Simulation summary

BaMnTeO6 (P312) by r2SCAN+U and HSE06 → highest polar longitudinal frequency 716 cm-1
tetragonal MnIr4 (I4/m, No. 87) by PBEsol → current weighted mean free path at 300 K 4.9 nm, size of the currents spin polarisation 0.0 %
Mg2VO3 (Immm), at 300 K by r2SCAN+U → median free path (heat carriers) 56 nm, median speed (heat carriers) 5.1 km/s, median lifetime (heat carriers) 11 ps
C40 CrSi2 (P6222) by r2SCAN → refractive indices for light polarised (across c) 5.321, refractive indices for light polarised (along c) 4.875 [lab value: CrSi2 (P6222): refractive index 2.732 (at 619.9 nm, polycrystalline film), refractive index 0.946 (at 163.1 nm, polycrystalline film, synchrotron ellipsometry)]